Computed values

Ni$_2$VTe$_3$ [P2$_1$/m] by r2SCAN => K$_0$ 24 GPa
NbNi$_2$Ir [Cmcm] by r2SCAN => K$_0$ 261 GPa
LiGa3As2Te2 [P-4m2] by r²SCAN+rVV10 => K$_0$ 48 GPa
Cu$_2$Al$_2$TeSe$_3$ [C2] by r2SCAN => K$_0$ 67 GPa
Heusler Ni$_2$ZrGa by LDA => K$_0$ 184 GPa
Mn$_2$Ni$_5$Si [P4/mmm] by r2SCAN => K$_0$ 182 GPa
RbSb [P2$_1$/c] by r²SCAN+rVV10 => K$_0$ 16 GPa
Mg$_2$Cu$_3$Zn [P6$_3$/mmc] by r²SCAN+rVV10 => K$_0$ 101 GPa